First-principles data

According to DFT-HSE06, Sr2ScTaO6 in P4/mmm (on the lattice of Ba2ScTaO6) has a calculated energy band gap of 2.69 eV.
According to DFT (LDA), Ge2N2O in Cmc21, No. 36 (+2% uniaxial deformation along [010]) has a calculated energy band gap of 2.75 eV.
According to DFT-r2SCAN, Sn2GeSiN4 in I-4 (on the lattice of Zn2GeSiN4) has a calculated energy band gap of 0.00 eV.
According to HSE06+D3(BJ), C8H8OS2 in P-1, No. 2 (biaxial ε_∥ = +1.5%, (001) plane) has a calculated energy band gap of 2.83 eV.
At the DFT-HSE06 level, CdHgZn2S4 in I-42m, No. 121 (-1% uniaxial deformation along [001]) shows a calculated energy band gap of 2.06 eV.
At the TASK level, C10H4F3NO2S in P21/c, No. 14 (8 GPa) shows a calculated energy band gap of 3.16 eV.
According to DFT-HSE06, V9O17 in P-1, No. 2 ((001) biaxial strain, ε_∥ = +1.5%, ε_⊥ = 0) (remark: doubtful: the cells may differ in a second way, such as a distortion that only some of them made, so their differences needn't come from the stated change) has a calculated energy band gap of 0.75 eV.
At the DFT-HSE06 level, Ni3Ag2In in C2, No. 5 (20 GPa) shows a calculated energy band gap of 0.00 eV.
At the r2SCAN+D3(BJ) level, dicyanogen (C2N2) in Pbca, No. 61 (biaxial ε_∥ = -2%, (001) plane) shows a calculated energy band gap of 4.90 eV.
According to DFT-r2SCAN, ZnGaSnBi3 in Imm2 (+6.75% shear strain between [001] and [100]) has a calculated energy band gap of 0.00 eV.
At the DFT-r2SCAN level, MoMn3Pd12 in P4/mmm, No. 123 (3 GPa) shows a calculated energy band gap of 0.00 eV.
According to evGW0@r2SCAN, Rb2HgSe2 in C2/m, No. 12 has a calculated energy band gap of 3.46 eV.